Crystal; Space group; Method; R(450 nm) [%]; R(550 nm) [%]; R(633 nm) [%]; R(650 nm) [%]
silver copper tin selenide AgCuSn2Se4; Fmm2; r²SCAN+rVV10; 28; 35; 35; 36
Zr-Ti-W compound ZrTiW; Imma; DFT (r2SCAN); 61; 58; 55; 55
In-Ga-Bi compound In3Ga3Bi; R-3; DFT (r2SCAN); 83; 82; 82; 82
Lu-Sc-In compound LuScIn; P6_3/mmc; DFT (r2SCAN); 44; 50; 55; 56
Ba2Cu6P3; P-62m; DFT (r2SCAN); 45; 40; 42; 43
YMg2Pd; Cmcm; DFT (r2SCAN); 65; 66; 66; 66
Y-Zn-Ga compound Y2Zn15Ga2; R-3m; DFT (r2SCAN); 70; 64; 62; 61
LaIrPdSn2; P21/m; DFT (r2SCAN); 40; 43; 50; 52
palladium bismuth selenide Pd8Bi2Se; C2/m; DFT (r2SCAN); 52; 57; 57; 57
Y2ScIr2; C2/m; DFT (r2SCAN); 47; 51; 53; 53
calcium copper germanide CaCuGe; Pnma; DFT (r2SCAN); 53; 48; 43; 42
ordered Ti2Ga0.5Al0.5; P4/mmm; DFT (r2SCAN); 54; 54; 58; 59
tantalum niobium boride TaNb2B6; P6/mmm; DFT (r2SCAN); 65; 70; 70; 70
lanthanum ruthenium boride LaRu2B2; I4/mmm; DFT (r2SCAN); 39; 41; 42; 42
Fe-Au-Al compound Fe2AuAl; I4/mmm; DFT (r2SCAN); 48; 56; 62; 63
Eu-Zn compound EuZn13; Fm-3c; DFT (r2SCAN); 70; 68; 67; 67
Ce-Ni-In compound Ce2Ni2In; P4/mbm; DFT (r2SCAN); 52; 53; 54; 55
Pt5InSn; P4/mmm; DFT (r2SCAN); 64; 63; 60; 60
Mg-Zr-Ir-Pt compound MgZrIrPt; F-43m; DFT (r2SCAN); 39; 38; 48; 52
ytterbium beryllium silicide Yb2BeSi3; Fmmm; DFT (r2SCAN); 43; 44; 43; 42
copper cadmium arsenide Cu7Cd4As; Pnnm; DFT (r2SCAN); 63; 65; 67; 68
Co-Pd-Pt compound CoPd4Pt5; P4/mmm; DFT (r2SCAN); 68; 72; 76; 76
Mg-Ti-Rh-In compound Mg2TiRh4In; P4/mmm; DFT (r2SCAN); 52; 54; 53; 53
Ba-Ga-Sn compound Ba3Ga2Sn4; C2/m; DFT (r2SCAN); 54; 51; 50; 49